Pb15Zr16ReO48 (Cm) | DFT-r2SCAN (remark: the magnetic order is undecided) | maximum magnetic moment on an individual atom 0.46 μB | magnetization 0.01 T | energy change from FM to the most stable non-FM ordering 0.0 meV per magnetic atom
orthorhombic Mo₈Ga₁₅SbO₄₈ (Fmm2) | r2SCANh (remark: the magnetic order is undecided) | maximum magnetic moment on an individual atom 0.52 μB | magnetization 0.00 T
rhombohedral NbSc₁₅Mg₈O₃₂ (R3̄m) | PBE0 (remark: the magnetic order is undecided) | maximum magnetic moment on an individual atom 0.89 μB | magnetization 0.03 T
CoSn (P6/mmm) | DFT-r2SCAN | maximum magnetic moment on an individual atom 1.11 μB | magnetization 0.00 T | absolute DOS spin polarization at E_F 0.00 % | energy change from FM to the most stable non-FM ordering -26.6 meV per magnetic atom